Simulation summary

When the Hf–Hg pair (neutral atoms, isolated) (lowest electronic state found, relative to the separate atoms) is calculated with scalar-relativistic ωB97M-V (remark: not checked against measurements), the potential energy of interaction with the atoms 0.45 Å apart is 7616.2 eV, the potential energy of interaction with the atoms 0.5 Å apart is 5353.2 eV, the potential energy of interaction with the atoms 0.6 Å apart is 2719.0 eV, the potential energy of interaction with the atoms 0.7 Å apart is 1496.0 eV, the potential energy of interaction with the atoms 0.8 Å apart is 861.2 eV and the potential energy of interaction with the atoms 0.9 Å apart is 512.8 eV.